Simulation summary

formula & case & functional & remark & result \\
\hline
AgInSe$_2$(101) on a Sb$_2$Te$_3$(0001) substrate & - & r2SCAN+rVV10 & - & interface separation energy 0.25 J m⁻²; closest atomic contact across the interface 2.99 Å; interface dipole 0.30 eV \\
F-43m ZnS(110) on I-42d ZnSiAs2(110) & - & r2SCAN+rVV10 with HSE06 band edges & not checked against measurements & valence band step from ZnSiAs$_2$ to ZnS -1.54 eV; conduction band step from ZnSiAs$_2$ to ZnS 0.17 eV \\
Cu(001)/MgF$_2$(101) & - & r2SCAN+rVV10 & this method failed a lab check: a work of adhesion's change between two substrates & work of interfacial separation per unit area 0.51 J m⁻²; adhesion energy W$_{ad}$ (capped at twice the metal's surface energy) 0.51 J m⁻²; wetting angle 138 degrees \\
Fd-3m LiGa(110) on R-3c LaAlO3(11-20) & - & r2SCAN+rVV10 & this method failed a lab check: work of separation & interface separation energy 1.22 J m⁻² \\
1L MoS$_2$/ZrN(100) & - & r2SCAN+rVV10 with HSE06 band edges & this method failed a lab check: a barrier's change between two contacts, against spectra & E$_c$ − E$_F$ at the interface 0.224 eV; E$_F$ − E$_v$ at the interface 1.854 eV \\
R-3m RbTbS2(0001) on Pnma SrCaGe(001) & - & r2SCAN+rVV10 with HSE06 band edges & 4f levels left out & valence band step from SrCaGe to RbTbS$_2$ -2.99 eV; conduction band step from SrCaGe to RbTbS$_2$ -0.72 eV \\
I-42d CuAlTe2(110) on F-43m InP(110) & - & r2SCAN+rVV10 & this method missed its lab check & conduction band step from InP to CuAlTe$_2$ 1.20 eV \\
interface of AlAs$_{0.875}$Sb$_{0.125}$ with Al$_{0.5625}$Ga$_{0.4375}$As, strained to GaAs (001) & - & HSE06 + spin-orbit coupling & - & conduction band step from AlAs$_{0.875}$Sb$_{0.125}$ to Al$_{0.5625}$Ga$_{0.4375}$As 0.285 eV; valence band step from Al$_{0.5625}$Ga$_{0.4375}$As to AlAs$_{0.875}$Sb$_{0.125}$ 0.047 eV; calculated E$_g$(AlAs$_{0.875}$Sb$_{0.125}$) 1.624 eV; calculated E$_g$(Al$_{0.5625}$Ga$_{0.4375}$As) 1.956 eV \\
Sc3In on AlN(000-1) & - & r2SCAN meta-GGA & - & specific interfacial energy -0.36 J m⁻² \\
TaB$_2$(0001) on a PdF$_4$(100) substrate & - & r2SCAN+rVV10 & - & closest atomic contact across the interface 1.88 Å \\
Mo(110) on a W$_2$B(001) substrate & - & r2SCAN+rVV10 & - & interface separation energy 6.11 J m⁻²; closest atomic contact across the interface 2.57 Å; contact potential difference Φ(Mo) − Φ(W$_2$B) -0.41 eV \\
Ca/InAlP$_2$(110) stack & - & r2SCAN meta-GGA & - & specific interfacial energy -2.27 J m⁻² \\
1L WS$_2$/VS$_2$ & - & r2SCAN+rVV10 & - & unrelaxed W$_{sep}$ 0.317 J m⁻²; height of the monolayer above the substrate surface 3.299 Å; work function Φ of the contact 5.634 eV; shift of the vacuum level caused by the 2D overlayer -0.197 eV \\
orthorhombic SrZrO$_3$(010)/monoclinic Al$_2$O$_3$(100) heterojunction & - & r2SCAN+rVV10 with HSE06 band edges & - & valence band step from Al$_2$O$_3$ to SrZrO$_3$ -0.13 eV; conduction band step from Al$_2$O$_3$ to SrZrO$_3$ -1.47 eV \\
In2Se3-tet on ZrS3 & - & r2SCAN+rVV10 with HSE06 band edges & this method failed a lab check: barrier for holes & valence band step from In$_2$Se$_3$-tet to ZrS$_3$ -1.116 eV \\
CuZn(110) on YPO4(100) (zircon structure) & - & r2SCAN+rVV10 & this method failed a lab check: a work of adhesion's change between two substrates & work of interfacial separation per unit area 0.61 J m⁻²; adhesion energy W$_{ad}$ (capped at twice the metal's surface energy) 0.61 J m⁻²; wetting angle 128 degrees \\
AlAs0.625P0.1875Sb0.1875/Ge on Ge(110) & - & HSE06 + spin-orbit coupling & - & valence band step from Ge to AlAs$_{0.625}$P$_{0.1875}$Sb$_{0.1875}$ -0.953 eV; calculated E$_g$(AlAs$_{0.625}$P$_{0.1875}$Sb$_{0.1875}$) 1.553 eV; calculated E$_g$(Ge) 0.716 eV \\
amorphous SiO2/largely crystalline HfO2 with an oxide layer of 75% Na and 25% Dy & - & r2SCAN meta-GGA & a learned potential made the glass & threshold voltage shift -1.340 V; added stack thickness Δt 1.800 Å; ΔE per cation vs. crystalline oxide -0.958 eV \\
Ru(0001) on a Sr$_3$SiO(100) substrate & - & r2SCAN+rVV10 & this method failed a lab check: work of separation & interface separation energy 1.86 J m⁻² \\
YS/Si(111) stack & - & r2SCAN meta-GGA & - & specific interfacial energy 0.52 J m⁻² \\
1L h-BN/Re(0001) & - & r2SCAN+rVV10 & - & unrelaxed W$_{sep}$ 0.858 J m⁻²; height of the monolayer above the substrate surface 2.741 Å; work function Φ of the contact 5.001 eV; shift of the vacuum level caused by the 2D overlayer -1.533 eV \\
TiN on BAs(110) & - & r2SCAN meta-GGA & - & specific interfacial energy 2.53 J m⁻² \\
substitutional In on the Si site at the C49-TiSi$_2$(021)/Si(110) interface & areal density 1.19 × 10¹⁴ cm⁻² & HSE06 hybrid DFT & a lone dopant may differ; an idealized interface; the same calculation in r2SCAN failed its lab check & ΔΦ$_{Bn}$ (doped − undoped) -0.12 eV \\
TiC(100) on a Sr$_4$P$_2$O(001) substrate & - & r2SCAN+rVV10 & this method failed a lab check: work of separation & interface separation energy 0.74 J m⁻² \\
Mo$_3$Si/Si(111) stack, with B segregation & - & r2SCAN meta-GGA & - & specific interfacial energy 1.36 J m⁻² \\
Mg replacing Ga or In at the interface of In$_{0.25}$Ga$_{0.75}$N grown on GaN(0001) & areal density 2.85 × 10¹⁴ cm⁻² & HSE06 hybrid DFT & - & segregation energy from bulk GaN -0.08 eV; segregation energy from bulk In$_{0.25}$Ga$_{0.75}$N -0.01 eV; ΔE for solute transfer (bulk GaN → bulk In$_{0.25}$Ga$_{0.75}$N) -0.07 eV \\
interface of BaTiO$_3$ with Sr$_{0.5}$Pb$_{0.5}$Hf$_{0.75}$Ti$_{0.25}$O$_3$, strained to Sr$_{0.5}$Pb$_{0.5}$Hf$_{0.75}$Ti$_{0.25}$O$_3$ (001) & - & a dielectric-dependent hybrid + spin-orbit coupling & - & valence band step from Sr$_{0.5}$Pb$_{0.5}$Hf$_{0.75}$Ti$_{0.25}$O$_3$ to BaTiO$_3$ -0.508 eV; calculated E$_g$(BaTiO$_3$) 3.099 eV; calculated E$_g$(Sr$_{0.5}$Pb$_{0.5}$Hf$_{0.75}$Ti$_{0.25}$O$_3$) 3.544 eV \\
ScSe on AlGaN2(000-1) & - & r2SCAN with HSE06 band edges & this method failed its lab check & E$_c$ − E$_F$ at the interface 1.51 eV; E$_F$ − E$_v$ at the interface 2.67 eV \\
a-SiO$_2$ in contact with GaSb & - & r2SCAN with hybrid band edges & a learned potential made the glass; this method failed its lab check & conduction band offset (CBO, SiO$_2$ relative to GaSb) 3.884 eV; valence band offset (VBO, hole barrier) 5.429 eV \\
ZnSnAs$_2$(100)/cubic CuI(100) heterojunction, lattice match 2 & - & HSE06 hybrid DFT & not checked against measurements & valence band step from CuI to ZnSnAs$_2$ -0.33 eV; conduction band step from CuI to ZnSnAs$_2$ -2.21 eV \\
Fm-3m Au(100) on Fm-3m CrN(100) & - & r2SCAN+rVV10 & - & closest atomic contact across the interface 2.41 Å; interface dipole 1.32 eV \\
Na(110)/BeAl$_2$O$_4$(101) & - & r2SCAN+rVV10 & - & interfacial spacing d 1.37 Å \\